DFT results

Pt$_2$PdMg [P4/mmm]; r2SCAN meta-GGA; electric field gradient V$_{zz}$ at Mg: -0.35 ×10²¹ V/m²; electric field gradient asymmetry η at the magnesium nucleus: 0.00; Mg quadrupolar coupling constant C$_Q$ (absolute value): 1.70 MHz; highest ν$_{NQR}$(Mg): 0.510 MHz; electric field gradient V$_{zz}$ at Pd: -3.29 ×10²¹ V/m²; electric field gradient asymmetry η at the palladium nucleus: 0.00